First-principles data

rev-vdW-DF2//r2SCAN+rVV10 gives the reaction Al* + F* + Hacac(g) → Al(acac)* + HF(g) at a top Al atom (originally bonded to 3 F and 3 O) on F-terminated α-Al₂O₃(0001) (10.2 F/nm²) (reconstructed surface, 1.37 nm² cell) (remark: not checked against measurements; the starting site has a lower form; the surface has many rebuilt forms, and lower ones may exist) a reaction energy of ligand uptake of -1.46 eV.

r2SCAN+rVV10 predicts that the reaction Hf(OCH3)2* + F* + Si(CH3)3(OCH3)(g) → Hf(OCH3)3* + SiF(CH3)3(g) at a top Hf atom (originally bonded to 5 F and 1 O) on amorphous HfO₂ with 6.7 F/nm² (1.19 nm² surface cell) (remark: not checked against measurements; one patch of a glass that a learned potential made; the surface is metastable, as it has a lower form) has a reaction energy of ligand uptake of -0.23 eV.

RPBE//r2SCAN+rVV10 predicts that the reaction AlH* + F* + SiH4(g) → AlH2* + SiH3F(g) at a top Al atom (originally bonded to 5 F) on α-AlF3(01-12) at its fivefold site (1.92 nm² cell) (remark: not checked against measurements; a state may be metastable) has a reaction energy of ligand uptake of 0.90 eV.